Computed values

1. SnS2 (tin(IV) sulfide) [Fd-3m], (001)-oriented surface, 7.9 Å film: PET-OMat-S+D3(BJ) (machine-learned potential) surface formation energy 0.52 J/m2
2. Cu2HfP2 [P-3m1]: WC N(E) within ~0.2 eV of EF 0.129 states/eV per atom